CsCl-type CaTl (space group Pm-3m)
functional: r²SCAN
mass per unit volume: 7.08 g/cm^3
signed distance to the hull of all other phases (positive above): -66 meV per atom
cohesive energy (E_coh): 2.61 eV per atom
electronic density of states at the Fermi level N(EF): 0.45 per eV per atom

cubic BaSn (space group Pm3̄m, No. 221)
functional: GGA-PBE
formation energy per atom: -0.5 eV per atom

rhombohedral B₆CoV₂ (space group R3̄m, No. 166)
functional: GGA-PBE
maximum local magnetic moment: 0.82 Bohr magnetons
magnetization: 0.00 T
absolute value of the spin polarization at EF: 0.0 %
ferromagnetic stabilization energy relative to the lowest competing magnetic order: -8 meV per magnetic atom

hexagonal rubidium trichloromanganate (space group P6₃/mmc, No. 194)
functional: r2SCAN+rVV10
maximum local magnetic moment: 4.36 Bohr magnetons
magnetization: 0.00 T
ferromagnetic stabilization energy relative to the lowest competing magnetic order: -65 meV per magnetic atom
measured: RbMnCl3 (phase not stated): ordered moment = 3.9 μB (for Mn, 4.2 K, from (100)+(003)+(101) magnetic lines, neutron diffraction)

rhombohedral Ge₂Te₃ (space group R3, No. 146)
functional: r2SCAN+rVV10
total magnetic moment per atom: 0.0 Bohr magnetons per atom

cubic BeLiNi₂ (space group Fm3̄m, No. 225)
functional: r²SCAN
mass per unit volume: 5.93 g/cm^3
signed distance to the hull of all other phases (positive above): 94 meV per atom
cohesive energy (E_coh): 3.81 eV per atom
electronic density of states at the Fermi level N(EF): 0.37 per eV per atom

hexagonal BaNi₂O₄ (space group P6₃22, No. 182)
functional: r2SCAN+U
maximum local magnetic moment: 1.78 Bohr magnetons
magnetization: 0.00 T
ferromagnetic stabilization energy relative to the lowest competing magnetic order: -288 meV per magnetic atom

tetragonal BaMnPb (space group P4/nmm, No. 129)
functional: r2SCAN with spin-orbit coupling in second variation
orbital magnetic moment of the most magnetic atom (r2SCAN): 0.037 Bohr magnetons

orthorhombic Au₂GdPt₂ (space group Cmmm, No. 65)
functional: r²SCAN
maximum local magnetic moment: 7.00 Bohr magnetons
magnetization: 0.00 T
absolute value of the spin polarization at EF: 0.0 %
ferromagnetic stabilization energy relative to the lowest competing magnetic order: -2 meV per magnetic atom

cubic Br₄In₄Pd (space group P4̄3m, No. 215)
functional: HSE
theoretical energy band gap: 1.3 eV

monoclinic EuKO₆Ti₂ (space group Cm, No. 8)
functional: r²SCAN
formation energy per atom: -3.1 eV per atom

tetragonal Al₂Ba₂F₁₁K (space group I4/mmm, No. 139)
functional: GW (G0W0 from r2SCAN)
theoretical energy band gap: 12.1 eV

triclinic AgF₇Tc (space group P1̄, No. 2)
functional: r2SCAN+rVV10
mass per unit volume: 4.16 g/cm^3
signed distance to the hull of all other phases (positive above): 27 meV per atom
cohesive energy (E_coh): 3.75 eV per atom

NaCoS2 (space group Fd-3m)
functional: HSE
theoretical energy band gap: 1.9 eV

NbIBr3 (space group C2/m)
functional: r²SCAN
theoretical energy band gap: 1.1 eV

tetragonal BrF₂Tl₃ (space group P4mm, No. 99)
functional: HSEsol
total magnetic moment per atom: 0.0 Bohr magnetons per atom

monoclinic Br₅HNP (space group Cm, No. 8)
functional: r2SCAN+D4
mass per unit volume: 2.99 g/cm^3

KHgP (space group P-6m2)
functional: HSEsol
total magnetic moment per atom: 0.0 Bohr magnetons per atom

tetragonal Al₈Fe₄Li (space group I4/mmm, No. 139)
functional: r²SCAN
mass per unit volume: 3.98 g/cm^3
cohesive energy (E_coh): 4.00 eV per atom
electronic density of states at the Fermi level N(EF): 0.445 per eV per atom

Li2AlCrS4 (space group P2/c)
functional: GGA-PBE
mass per unit volume: 2.88 g/cm^3
signed distance to the hull of all other phases (positive above): 29 meV per atom
cohesive energy (E_coh): 4.01 eV per atom

tetragonal BaCuSe₄V (space group I4̄, No. 82)
functional: r2SCAN+rVV10
total magnetic moment per atom: 0.0 Bohr magnetons per atom

trigonal FeMnZr (space group P3̄m1, No. 164)
functional: r²SCAN
remark: the magnetic order is undecided
maximum local magnetic moment: 3.00 Bohr magnetons
magnetization: 0.77 T
absolute value of the spin polarization at EF: 25 %
ferromagnetic stabilization energy relative to the lowest competing magnetic order: -42 meV per magnetic atom

cubic CoMgO₂ (space group Fd3̄m, No. 227)
functional: r2SCAN+U
total magnetic moment per atom: 0.8 Bohr magnetons per atom

triclinic H₂O₆OsSr (space group P1, No. 1)
functional: r²SCAN
average volume per atom: 14 Å³/atom

orthorhombic Cl₆NiZr (space group Pnn2, No. 34)
functional: r2SCAN+U
theoretical energy band gap: 3.0 eV

orthorhombic Br₆RaTh (space group Cmme, No. 67)
functional: r2SCAN+rVV10
total magnetic moment per atom: 0.0 Bohr magnetons per atom

HfTiO4 (space group P21)
functional: r²SCAN
mass per unit volume: 7.86 g/cm^3
signed distance to the hull of all other phases (positive above): 70 meV per atom
cohesive energy (E_coh): 7.23 eV per atom
measured: HfTiO4 (Pbcn): density = 7.21 g/cm³

hexagonal AgNaTe (space group P6₃/mmc, No. 194)
functional: r²SCAN
formation energy per atom: -0.6 eV per atom

cubic CdLiPtSc (space group F4̄3m, No. 216)
functional: r²SCAN
mass per unit volume: 8.61 g/cm^3
signed distance to the hull of all other phases (positive above): 102 meV per atom
cohesive energy (E_coh): 3.77 eV per atom
electronic density of states at the Fermi level N(EF): 0.93 per eV per atom

ZrIr (space group Pnma)
functional: GGA-PBE
mass per unit volume: 12.67 g/cm^3
signed distance to the hull of all other phases (positive above): 9 meV per atom
cohesive energy (E_coh): 7.64 eV per atom
electronic density of states at the Fermi level N(EF): 0.55 per eV per atom

orthorhombic CsNiO₂ (space group Cmce, No. 64)
functional: r2SCAN+U
mass per unit volume: 4.92 g/cm^3
signed distance to the hull of all other phases (positive above): 47 meV per atom

orthorhombic N₃NaSi₂ (space group Cmc2₁, No. 36)
functional: a fit to the RPA's screening (on r2SCAN's bands)
inverse screening length: 1.41 Å⁻¹